| compound | system | theory | remark | result |
|---|---|---|---|---|
| rutile-structured TiO2 with Ti-site Zr substitution (2 in 8 f.u.) | one quasi-random cell, stress-free, space group P1, the ideal rutile cell's axes a ≤ b, single domain at 0 K and fixed strain | GGA-PBEsol | the same calculation in r2SCAN+rVV10 missed its lab check; the cell is polar, so this may be a frozen ferroelectric's response; undoped rutile TiO2 comes out much too soft | lowest principal static permittivity 94.1; middle principal static permittivity 102; highest principal static permittivity 136 |
| Cl-segregated Rh(111)/wz-AlN(000-1) coincidence interface, N-terminated | 1 solute per 0.75 nm², 4:3 surface unit cell match, twist angle 30°, AlN strain -0.1% and -0.1% | GGA-PBEsol | the same calculation in r2SCAN missed its lab check; an idealized interface, with no sites tried inside the AlN | Rice-Wang change in the work of separation per solute atom (negative if embrittling) (solute on the Rh fracture surface) -3.29 eV |
| Co adatom on free-standing O-doped 1H-MoTe2 monolayer (one upper-face Te replaced by O) | - | HSE06+rVV10 on r2SCAN+rVV10 geometries | not checked against measurements | barrier to pass through the sheet from where it lands (from above) 1.15 eV; barrier to pass through the sheet from where it lands (from below) 0.93 eV; barrier to pass through the sheet from its deepest site 1.28 eV |
| SiHF2_ads → SiF2_ads + H_ads on silicon-terminated Mo3Si(110) | - | rev-vdW-DF2 | - | Si-H distance in the transition state (breaking bond) 2.81 Å; magnitude of the transition state's imaginary frequency (rigid slab) 28 cm-1; net Bader charge on the adsorbate in the transition state -0.38 e; zero-point correction to the forward barrier -0.05 eV |